{"compound": "BaSrAuAs", "space_group": "F-43m", "system": "at the lattice parameters of BaSrAuSb", "method": "HSE06 hybrid DFT", "calculated smallest direct gap [eV]": 1.333}
{"compound": "Na4BaAs2", "space_group": "R-3m", "method": "MVS", "calculated smallest direct gap [eV]": 1.671}
{"compound": "Mg2Pd2Al", "space_group": "Immm", "system": "uniaxially strained by +1.5% along [001]", "method": "PET-OMAD-S (machine-learned potential)", "volume [Å³ per atom]": 17}
{"compound": "beta1-Cu3Al", "space_group": "Fm-3m", "measured": "Cu3Al (phase not stated): formation enthalpy = -16.8 kcal/mol (298 K)", "method": "OFR2", "formation energy [eV per atom]": -0.2}
{"compound": "Sr2Ir2SnSi", "space_group": "P4mm", "method": "HSE06 hybrid DFT", "remark": "doubtful: it relaxed to a cell whose proportions differ from the given one's by over 8%", "volume [Å³ per atom]": 25}
{"compound": "Cd2Hg4STe5", "space_group": "P3m1", "system": "+1.5% uniaxial strain along [1-100]", "method": "r2SCAN+SOC", "energy relative to the unstrained cell [meV/atom]": 0.866, "uniaxial stress, positive in tension [GPa]": 0.555}
{"compound": "ZrW2S5Se", "space_group": "Cm", "system": "+2.25% biaxial strain in the (001) plane", "method": "r2SCAN+rVV10", "lowest optical phonon at the zone centre (negative if imaginary) [cm⁻¹]": 57.83}
{"compound": "Cd3Sn2ZnO6", "space_group": "C2", "method": "HSE06 hybrid DFT", "calculated smallest direct gap [eV]": 2.177}
{"compound": "ScZr2Zn6", "space_group": "P6/mmm", "method": "PET-OMat-S (machine-learned potential)", "remark": "without LO-TO splitting", "highest zone-center phonon [cm⁻¹]": 236}
{"compound": "Pb2Sb2O4BrCl", "space_group": "Amm2", "method": "BEEF-vdW", "volume [Å³ per atom]": 21}
{"compound": "TiNiAs", "space_group": "P6_3/mmc", "system": "at the lattice parameters of HfNiAs", "method": "PBEsol+DMFT", "calculated band gap [eV]": 0.0}
{"compound": "Ta3Si", "space_group": "I4/mmm", "method": "r2SCAN+rVV10", "remark": "doubtful", "mean Fermi velocity [10⁵ m/s]": 3.337}
{"compound": "antiperovskite Mn3HgN", "space_group": "Pm-3m", "method": "MS2", "remark": "not the ground state", "formation energy [eV per atom]": -0.2}
{"compound": "Cu", "space_group": "Fm-3m", "system": "strained +5.4% in shear between [001] and [110]", "method": "vdW-DF2", "remark": "doubtful", "energy relative to the unstrained cell [meV/atom]": 9.988}
{"compound": "Cd4S3Se", "space_group": "I4/mmm", "system": "uniaxially strained by +2% along [100]", "method": "r2SCAN meta-GGA", "calculated smallest direct gap [eV]": 1.159}
{"compound": "Zr3WN4", "space_group": "Pmm2", "method": "GGA-PBEsol", "lowest optical phonon at the zone centre (negative if imaginary) [cm⁻¹]": 129.4, "electron-phonon coupling constant λ": 0.447, "electrons' mean free path at 300 K [nm]": 4.768}
{"compound": "BaIrGe", "space_group": "P4/nmm", "system": "-3% isotropic strain within the (001) plane", "method": "r2SCAN meta-GGA", "lowest optical phonon at the zone centre (negative if imaginary) [cm⁻¹]": 62.68}
{"compound": "Na4BaSr3As4", "space_group": "P-43m", "method": "r2SCAN+SOC", "calculated band gap [eV]": 1.5}
{"compound": "HgInSbSe", "space_group": "R3m", "method": "PET-OMAD-S (machine-learned potential)", "volume [Å³ per atom]": 32}
{"compound": "InAl3P4", "space_group": "P-4m2", "system": "at 2 GPa", "method": "evGW0@r2SCAN", "calculated band gap [eV]": 2.3}
{"compound": "Al2CF2", "space_group": "P-3m1", "method": "r2SCAN meta-GGA", "calculated band gap [eV]": 1.5}
{"compound": "Sn3Se2I2", "space_group": "C2/m", "method": "Hartree-Fock", "calculated smallest direct gap [eV]": 5.091}
{"compound": "Zr2AuGa", "space_group": "P4/mmm", "method": "HSE06 hybrid DFT", "remark": "doubtful: it includes the strain energy of another functional's geometry", "formation energy [eV per atom]": -0.5}
{"compound": "Sc2AlN3", "space_group": "Pmmm", "method": "GGA-PBEsol", "remark": "doubtful: the gap is so narrow that the bands may be inverted", "electron effective mass [electron masses]": 0.17}